| formula | system | functional | remark | log10 of the reverse rate coefficient in s⁻¹ per surface site at 300 °C, for unit coverages of the reacting species |
|---|---|---|---|---|
| hfac* + HCOOH* → Hhfac* + HCOO* on Rh(100) | Hhfac: hexafluoroacetylacetone (enol), hfac: hexafluoroacetylacetonate | harmonic transition-state theory on r²SCAN+rVV10//rev-vdW-DF2 | the same calculation in rev-vdW-DF2 missed its lab check on barriers | 7.7 |